First-principles data

formula	space group	system	theory	remark	result
Ru2Sn3	I-42m	(112) surface	RPBE	-	energy of hydrogen adsorption with the revised Perdew–Burke–Ernzerhof (RPBE) functional -0.63 eV
Ga4Co5Mn	P4/mmm	(110) slab	RPBE	-	energy of hydrogen adsorption with the revised Perdew–Burke–Ernzerhof (RPBE) functional -0.62 eV; energy of nitrogen adsorption with the revised Perdew–Burke–Ernzerhof (RPBE) functional -1.19 eV; hydrogen adsorption energy minus nitrogen adsorption energy calculated with the RPBE functional 0.57 eV
Ca2PdGe3	P6/mmm	(0001) surface, slab: large	RPBE	-	energy of hydrogen adsorption with the revised Perdew–Burke–Ernzerhof (RPBE) functional -0.58 eV; energy of nitrogen adsorption with the revised Perdew–Burke–Ernzerhof (RPBE) functional -0.15 eV; hydrogen adsorption energy minus nitrogen adsorption energy calculated with the RPBE functional -0.427 eV
Os2PrP2	P3221	(20-21) slab	RPBE	-	energy of hydrogen adsorption with the revised Perdew–Burke–Ernzerhof (RPBE) functional -0.84 eV
In3CuCa	Pnma	(212) slab	RPBE	relaxed again to a volume 8% larger than its try's	energy of hydrogen adsorption with the revised Perdew–Burke–Ernzerhof (RPBE) functional -0.07 eV
ZrCu	P21/m	(001) surface	RPBE	relaxed again into space group Cmcm	energy of hydrogen adsorption with the revised Perdew–Burke–Ernzerhof (RPBE) functional -0.65 eV; adsorption energy of OH calculated with the RPBE functional -1.883 eV; relative adsorption energy E_ad(H) − E_ad(OH) at the RPBE level 1.23 eV
Ir5La8Sr	C2/m	(20-1) slab	RPBE	-	energy of hydrogen adsorption with the revised Perdew–Burke–Ernzerhof (RPBE) functional -0.57 eV; adsorption energy of CO calculated with the RPBE functional -1.534 eV; relative adsorption energy E_ad(H) − E_ad(CO) at the RPBE level 0.96 eV
Au5Pd3	Cmmm	(221) slab	RPBE	-	energy of hydrogen adsorption with the revised Perdew–Burke–Ernzerhof (RPBE) functional -0.24 eV
CeAu4Zn2	I4/mmm	(110) surface	RPBE	-	energy of hydrogen adsorption with the revised Perdew–Burke–Ernzerhof (RPBE) functional 0.06 eV; adsorption energy of OH calculated with the RPBE functional -1.01 eV; relative adsorption energy E_ad(H) − E_ad(OH) at the RPBE level 1.07 eV
SrHf3N4	P63/mmc	(0001) surface	RPBE	-	energy of hydrogen adsorption with the revised Perdew–Burke–Ernzerhof (RPBE) functional -0.47 eV; energy of sulfur adsorption with the revised Perdew–Burke–Ernzerhof (RPBE) functional -2.28 eV; hydrogen adsorption energy minus sulfur adsorption energy calculated with the RPBE functional 1.81 eV
Co3ZrB2	P6/mmm	(10-11) slab, slab: large	RPBE	-	energy of hydrogen adsorption with the revised Perdew–Burke–Ernzerhof (RPBE) functional -0.672 eV
Cu2As	P4/nmm	(001) slab	RPBE	-	energy of hydrogen adsorption with the revised Perdew–Burke–Ernzerhof (RPBE) functional 0.52 eV; adsorption energy of OH calculated with the RPBE functional 0.79 eV; relative adsorption energy E_ad(H) − E_ad(OH) at the RPBE level -0.27 eV
Sr7Cu44As23	Fm-3m	(111) surface	RPBE	-	energy of hydrogen adsorption with the revised Perdew–Burke–Ernzerhof (RPBE) functional 0.31 eV; energy of oxygen adsorption with the revised Perdew–Burke–Ernzerhof (RPBE) functional 0.26 eV; hydrogen adsorption energy minus oxygen adsorption energy calculated with the RPBE functional 0.05 eV
TiWRe2	Fm-3m	(110) surface	RPBE	-	energy of hydrogen adsorption with the revised Perdew–Burke–Ernzerhof (RPBE) functional -0.81 eV; energy of nitrogen adsorption with the revised Perdew–Burke–Ernzerhof (RPBE) functional -1.82 eV; hydrogen adsorption energy minus nitrogen adsorption energy calculated with the RPBE functional 1.02 eV
Al4Fe3Mn	P4/mmm	(104) slab	RPBE	-	energy of hydrogen adsorption with the revised Perdew–Burke–Ernzerhof (RPBE) functional -0.49 eV; adsorption energy of OH calculated with the RPBE functional -0.80 eV; relative adsorption energy E_ad(H) − E_ad(OH) at the RPBE level 0.30 eV
In4CdSb4S	R3m	(11-20) slab	RPBE	relaxed again to a volume 9% larger than its try's	energy of hydrogen adsorption with the revised Perdew–Burke–Ernzerhof (RPBE) functional 0.73 eV
Zr2Ni3Al5	R3m	(10-11) surface, slab: large	RPBE	-	energy of hydrogen adsorption with the revised Perdew–Burke–Ernzerhof (RPBE) functional -0.66 eV; adsorption energy of CO calculated with the RPBE functional -2.02 eV; relative adsorption energy E_ad(H) − E_ad(CO) at the RPBE level 1.36 eV
Ni5GeSi	P4/mmm	(113) slab	RPBE	-	energy of hydrogen adsorption with the revised Perdew–Burke–Ernzerhof (RPBE) functional -0.80 eV; energy of sulfur adsorption with the revised Perdew–Burke–Ernzerhof (RPBE) functional -1.736 eV; hydrogen adsorption energy minus sulfur adsorption energy calculated with the RPBE functional 0.94 eV
CoFe4SiB2	I4/mcm	(001) slab	RPBE	-	energy of hydrogen adsorption with the revised Perdew–Burke–Ernzerhof (RPBE) functional -0.29 eV; energy of sulfur adsorption with the revised Perdew–Burke–Ernzerhof (RPBE) functional -2.11 eV; hydrogen adsorption energy minus sulfur adsorption energy calculated with the RPBE functional 1.82 eV
Ir3PuB2	P6/mmm	(10-10) slab	RPBE	-	energy of hydrogen adsorption with the revised Perdew–Burke–Ernzerhof (RPBE) functional -0.90 eV; energy of sulfur adsorption with the revised Perdew–Burke–Ernzerhof (RPBE) functional -2.527 eV; hydrogen adsorption energy minus sulfur adsorption energy calculated with the RPBE functional 1.62 eV
Cu3Ge	P63/mmc	(10-10) slab	RPBE	-	energy of hydrogen adsorption with the revised Perdew–Burke–Ernzerhof (RPBE) functional -0.10 eV
Pt3Sc2Sr	P4/mmm	(001) slab	RPBE	-	energy of hydrogen adsorption with the revised Perdew–Burke–Ernzerhof (RPBE) functional -0.19 eV
Ga3Pd5	Pbam	(201) slab	RPBE	-	energy of hydrogen adsorption with the revised Perdew–Burke–Ernzerhof (RPBE) functional -0.32 eV
Zn3SeS2	Cc	(010) slab	RPBE	-	energy of hydrogen adsorption with the revised Perdew–Burke–Ernzerhof (RPBE) functional 1.65 eV
MnTaB3	Cmcm	(010) slab	RPBE	-	energy of hydrogen adsorption with the revised Perdew–Burke–Ernzerhof (RPBE) functional 0.08 eV; adsorption energy of OH calculated with the RPBE functional -0.08 eV; relative adsorption energy E_ad(H) − E_ad(OH) at the RPBE level 0.16 eV
Sn2InFe3	P6/mmm	(0001) slab	RPBE	-	energy of hydrogen adsorption with the revised Perdew–Burke–Ernzerhof (RPBE) functional -0.78 eV; adsorption energy of OH calculated with the RPBE functional -0.45 eV; relative adsorption energy E_ad(H) − E_ad(OH) at the RPBE level -0.33 eV
Co2Fe13	C2/m	(010) slab	RPBE	-	energy of hydrogen adsorption with the revised Perdew–Burke–Ernzerhof (RPBE) functional -0.55 eV; adsorption energy of CH3 calculated with the RPBE functional 0.63 eV; relative adsorption energy E_ad(H) − E_ad(CH3) at the RPBE level -1.18 eV
Mo4GaSe4S4	F-43m	(100) slab	RPBE	-	energy of hydrogen adsorption with the revised Perdew–Burke–Ernzerhof (RPBE) functional 0.53 eV
δ-MoN	P63mc	(10-10) surface	RPBE	-	energy of hydrogen adsorption with the revised Perdew–Burke–Ernzerhof (RPBE) functional -0.52 eV
Ti3CO2	Fddd	-	RPBE	-	energy of hydrogen adsorption with the revised Perdew–Burke–Ernzerhof (RPBE) functional -0.16 eV; adsorption energy of OH calculated with the RPBE functional -1.387 eV; relative adsorption energy E_ad(H) − E_ad(OH) at the RPBE level 1.23 eV
PdBiSe	P213	(100) slab	RPBE	-	energy of hydrogen adsorption with the revised Perdew–Burke–Ernzerhof (RPBE) functional 0.22 eV
SnCaSe2	R-3m	(0001) slab	RPBE	-	energy of hydrogen adsorption with the revised Perdew–Burke–Ernzerhof (RPBE) functional 1.35 eV